DFT results

Crystal & Space group & Functional & Result \\
\hline
La$_{2}$Ge$_{3}$Te$_{5}$Se$_{5}$ & Pmn2$_{1}$ & vdW-DF3-opt2 & density 6.12 g/cm³; energy above competing phases 41 meV/atom; states at Fermi level 0.17 per eV per atom \\
IrRhNdLaO$_{6}$ & P2$_{1}$ & DFT (r2SCAN) & lattice thermal conductivity in its best direction at 300 K by the Boltzmann equation in r2SCAN 6.38 W/(m K) \\